First-principles data

* one W atom on free-standing monolayer 1H-WS2 with two neighbouring S vacancies in the upper face: RPBE on r2SCAN+rVV10 geometries (remark: the same calculation in r2SCAN+rVV10 missed its lab check) −ΔE_ads at the most stable site, relative to the free atom 4.67 eV, penetration transition-state energy vs. free atom -1.15 eV, energy of the most strongly bound site measured from the adatom state on the pristine sheet -3.86 eV, ΔE_TS for passing through the sheet (ref. adatom on pristine sheet) -0.34 eV
* α-Al2O3, substitutional selenium impurity at the oxygen site, electrically neutral: HSE06 on-site force constant of Se along the softest direction 13.3 eV/Å², middle eigenvalue of the on-site force-constant matrix of Se 31.8 eV/Å², on-site force constant of Se along the stiffest direction 43.6 eV/Å²
* aqueous-phase Si–N bond rupture by H3PO4 at a corner SiF-NH linkage (silicon nitride modelled as a Si4(NH)6 cage with H on its other corners), microsolvated by 3 extra waters, 1 mol/L etchant, associative route: ωB97M-V/C-PCM//B3LYP-D4 (remark: this method missed its lab check) Gibbs free energy of the reactant complex relative to the separated reactants at 25 °C 3.9 kJ/mol, G(TS1) − G(separated reactants) for Si–O formation at 25 °C 34.8 kJ/mol, ΔG for forming the first intermediate, an adduct, from the separate reactants at 25 °C -13.5 kJ/mol, relative free energy at 25 °C of the adduct formed as the second intermediate, with the sum of the isolated reactants set to zero -14.4 kJ/mol, free energy of the product complex with respect to the isolated reactants at 25 °C -130.1 kJ/mol
* amorphous Ga-Zn-O with Ga:Zn = 1:1, O atom (neighbours Ga at 1.90 Å (which has 4 O), Zn at 1.99 Å (4 O), Zn at 2.00 Å (4 O), Zn at 2.04 Å (3 O); 3.24 Å from the defect) at an O vacancy holding one H (charge 0; as H on metal; the missing O was bonded to 1 Ga and 2 Zn; nearest metals Ga at 1.6 Å, Zn at 1.7 Å, Zn at 2.3 Å, Ga at 3.2 Å and Ga at 3.4 Å): HSE06 on r2SCAN geometries (remark: a learned potential made the glass; this form is never the stable one in HSE06) site-projected s spin magnetisation (PAW sphere) 0.003 electrons, spin-up minus spin-down p occupancy of the atom's PAW sphere 0.037 electrons
* Si(110), with one H on each top Si atom, etch step (*Si)(*SiH)2SiF + HCl(g) → (*Si)(*SiH)SiClF + *SiH2 (HCl breaking the Si-Si chain bond), 1.25 nm² cell: transition-state theory on HSE06-D3(BJ)//r2SCAN+rVV10 (remark: r2SCAN+rVV10 missed its lab check on barriers) log₁₀ of the barrier-crossing rate (s⁻¹ per free site) from the gas phase at 25 °C and 1 Torr -24.0, log₁₀ of the barrier-crossing rate (s⁻¹ per free site) from the gas phase at 250 °C and 1 Torr -12.4, log₁₀ of the barrier-crossing rate (s⁻¹ per free site) from the gas phase at 600 °C and 1 Torr -6.1, log10 of the rate constant in s⁻¹ for reaction from the adsorbed state at 25 °C -18.4, log10 of the rate constant in s⁻¹ for reaction from the adsorbed state at 250 °C -5.4
* α-cristobalite SiO2(101) with 4.9 single silanols per nm², Si atom (in Cl3Si; bonded to 3 Cl, and to O of the surface) of the adsorbed product of the step O-SiMe3* + SiCl4 → O-SiCl3* + SiMe3Cl (earlier: SiMe3(NMe2) binds at O-H and loses NMe2 as HNMe2), coverage 0.61 per nm²: PBEsol ΔSCF on r2SCAN+rVV10 geometries (remark: its lab check passed, but had no case like this; the product may have lower forms) Si 2p3/2 XPS binding energy referred to the vacuum level of the surface before adsorption and calibrated to a single measured peak 109.33 eV, ΔBE(Si 2p3/2) vs. the substrate peak 0.93 eV
* clean Co(0001), reaction Ru(tmm)(CO)3 → C7H5O3Ru* + H* (by C-H scission; Ru(tmm)(CO)3 = tricarbonyl(trimethylenemethane)ruthenium) at a full inhibitor layer of (dimethylamino)trimethylsilane (bound by SiMe3(NMe2) → SiC5H14N* + ½ H2; 2.0 per nm²), less one molecule per cell,, 1.47 nm² supercell: optB88-vdW//r2SCAN+rVV10 (remark: not checked against measurements; an unconfirmed saddle) E_TS − E(separated reactants) -2.17 eV, activation energy from the adsorbed state 0.66 eV, transition-state energy difference between the inhibited and uninhibited surfaces (inhibited − uninhibited, each at its best site) -0.20 eV
* gas-phase negative ion formation via e⁻ + GeHFCl2 → GeFCl2 + H⁻: r2SCAN-D4//ωB97X-D3(BJ) (remark: not checked against measurements) 0 K thermochemical threshold energy 2.57 eV
* GaAs, sodium interstitial defect, q = +1, no scattering by free electrons or holes: HSE06 (partly with r2SCAN force constants) + T-matrix and Boltzmann transport (remark: the same calculation in r2SCAN missed its lab check on dopants that give free carriers; the defect's scattering is probably a little low) lattice thermal conductivity at 300 K for a defect concentration of 1 × 10¹⁷ cm⁻³ 46.2 W m⁻¹ K⁻¹, lattice component of the thermal conductivity at 300 K with 1 × 10¹⁸ defects per cm³ 46.0 W m⁻¹ K⁻¹, 300 K lattice thermal conductivity at a defect density of 1E19 cm-3 44.1 W m⁻¹ K⁻¹, 300 K lattice thermal conductivity at a defect density of 1E20 cm-3 34.3 W m⁻¹ K⁻¹, κ_ph (T = 300 K, n_def = 1 × 10²¹ cm⁻³) 18.4 W m⁻¹ K⁻¹
* amorphous form of InGaZnO4, O atom (bonded to 1 In, 1 Ga and 1 Zn; 3.70 Å from the defect) at interstitial H (charge -1; as a hydroxyl; nearest metals Ga at 2.3 Å, Ga at 2.4 Å, Zn at 2.4 Å, In at 2.6 Å and Zn at 2.7 Å): LAK on r2SCAN geometries (remark: such values missed their lab check; a learned potential made the glass; it may ionize in a larger cell; metals trap two of the electrons, and in HSE06 such forms are almost never as stable as charge +1; includes a lasting rearrangement of the glass) electric quadrupole coupling constant C_Q of the O-17 nucleus 4.02 MHz
* gadolinium-doped wurtzite GaN (8.33% of cation sites), (0001)-oriented film at -2% biaxial strain, single Ga44Gd4N48 special quasirandom structure, monodomain: LDA (remark: not checked against measurements) elastic constant C11 345 GPa, elastic constant C12 162 GPa, elastic constant C13 124 GPa, elastic constant C33 375 GPa, elastic constant C44 78 GPa
* [NiF3(H2O)3]- (solvent: water), triplet state, octahedral geometry: B3LYP-D4/C-PCM with no outer waters internuclear distance between the most positively charged H and the O bonded to it 0.971 Å, zero-point energy 203.3 kJ/mol, coordination number of Ni 6